Zn4SSe2Te [I-4], neutral Se vacancy (site 1 of 2), 32-atom cell, from the pure elements by SCAN (remark: doubtful: it includes the strain energy of another functional's geometry) => formation energy 4.13 eV
Ir2Cu3Al3 [P3m1, No. 156], neutral V_Al (9-fold site), 32-atom cell, from the pure elements by HSE06 (remark: doubtful: it includes the strain energy of another functional's geometry) => formation energy 2.40 eV
HfTi5C3N3 [P4mm, No. 99], neutral V_Hf, 48-atom cell, from the pure elements by r²SCAN+SOC => formation energy 6.09 eV
Ti6VMoC4 [R3m, No. 160], neutral O_i, 24-atom cell, from the pure elements by r2SCAN => formation energy -6.19 eV
Li2InGaTe4 [I-4], neutral Li-on-In antisite, 40-atom cell, from the pure elements by vdW-DF2 (remark: doubtful: it includes the strain energy of another functional's geometry) => formation energy 0.34 eV
Mo7Ag [P4/mmm, No. 123], neutral V_Mo (site 2 of 3), 32-atom cell, Mo-rich by PET-OMat-S (machine-learned potential) => formation energy 2.66 eV
La6ZrO12 [R-3, No. 148], neutral La_i, 38-atom cell, from the pure elements by SevenNet-l3i5 (machine-learned potential) => formation energy -7.51 eV
NbMnPt14 [P4/mmm, No. 123], neutral V_Pt (site 2 of 5), 32-atom cell, from the pure elements by PBEsol => formation energy 1.00 eV
PrNi4Cd [F-43m], neutral Pr-on-Cd antisite, 24-atom cell, from the pure elements by PBEsol => formation energy -0.47 eV
Cu2RhSe4 [P2/m, No. 10], neutral V_Se (next to 2 Cu and 2 Rh), 28-atom cell, from the pure elements by PBEsol => formation energy 2.05 eV
FrSbO3 [P-1, No. 2], neutral V_Sb, 30-atom cell, from the pure elements by PBEsol (remark: doubtful: the cell isn't fully relaxed) => formation energy 13.33 eV
Y4InSe3 [I4/mmm, No. 139], neutral V_In, 32-atom cell, from the pure elements by HSE06 (remark: doubtful: it includes the strain energy of another functional's geometry) => formation energy 1.96 eV
Cs2CaCd2S4 [C2/m, No. 12], neutral V_S (3-fold site), 36-atom cell, from the pure elements by PBEsol (remark: doubtful: it relaxed to a cell whose proportions differ from the given one's by over 8%) => formation energy 2.36 eV
MgPt3 [I4/mmm, No. 139], neutral Pt_Mg, 32-atom cell, Mg-rich by PBEsol => formation energy 2.79 eV
BiInTe3 [P-1, No. 2], neutral Bi_Te (next to 3 Bi), 30-atom cell, from the pure elements by PET-OMAD-S+D3(BJ) (machine-learned potential) => formation energy 0.68 eV
KAgF4 [I4/mcm, No. 140], neutral Ag_i, 24-atom cell, from the pure elements by MACE-MPA-0 (machine-learned potential) => formation energy -0.41 eV
Y3HfNi8 [R3m, No. 160], neutral V_Y (next to 12 Ni and 4 Y), 36-atom cell, from the pure elements by WC (remark: doubtful: it includes the strain energy of another functional's geometry) => formation energy 0.56 eV
CaAg2AlS4 [I-42m, No. 121], neutral V_Al, 32-atom cell, from the pure elements by rMS-RPBEl (remark: doubtful: it includes the strain energy of another functional's geometry) => formation energy 5.19 eV
PdCu2In [P4/mmm, No. 123], neutral V_In, 32-atom cell, from the pure elements by r²SCAN+SOC => formation energy 1.60 eV
CrAl7 [Fm-3m], neutral He interstitial, 32-atom cell, Al-rich by PBEsol => formation energy 2.62 eV
ScZr7 [Immm], neutral Zr vacancy (next to 2 Sc and 9 Zr), 24-atom cell, Zr-rich by r2SCAN => formation energy 1.85 eV
HfZrTaSe6, neutral V_Hf in a sheet, 36-atom cell, from the pure elements by r2SCAN => formation energy 3.98 eV
Mg9In2Sn [P4/mmm, No. 123], neutral In_i, 24-atom cell, from the pure elements by PBEsol (remark: doubtful) => formation energy 2.38 eV
CaFe2Al3 [Cmcm, No. 63], neutral V_Fe, 24-atom cell, from the pure elements by HSE06 (remark: doubtful: it includes the strain energy of another functional's geometry) => formation energy 1.32 eV
TiMoSe4 [Cm, No. 8], neutral Mo_Ti, 36-atom cell, from the pure elements by vdW-DF-cx (remark: doubtful: it includes the strain energy of another functional's geometry) => formation energy 1.00 eV
BaSn5Te6 [C2/m, No. 12], neutral V_Te (site 1 of 2), 36-atom cell, from the pure elements by r2SCAN (remark: doubtful) => formation energy 1.83 eV
CsZnAs [P-6m2], neutral As interstitial, 36-atom cell, from the pure elements by r²SCAN+rVV10 => formation energy 1.40 eV
HfTi3C2N2 [Pmmm, No. 47], neutral V_N (next to 2 Hf and 4 Ti), 32-atom cell, from the pure elements by rev-vdW-DF2 (remark: doubtful: it includes the strain energy of another functional's geometry) => formation energy 3.24 eV
Ga5Al2As5Sb2 [P1, No. 1], neutral As_i, 28-atom cell, from the pure elements by r2SCAN => formation energy 3.06 eV
Pd2SbTe3 [P-3, No. 147], neutral Te_i, 36-atom cell, from the pure elements by rev-vdW-DF2 (remark: doubtful: it includes the strain energy of another functional's geometry) => formation energy 2.07 eV
Y12In3Al [P4/mmm, No. 123], neutral V_Y (site 1 of 5), 32-atom cell, from the pure elements by HSE06 (remark: doubtful: it includes the strain energy of another functional's geometry) => formation energy 1.02 eV
Mg5Ni [P-62m], neutral Mg vacancy (next to 10 Mg and 2 Ni), 36-atom cell, Ni-rich by MS-B86bl (remark: doubtful: it includes the strain energy of another functional's geometry) => formation energy 0.57 eV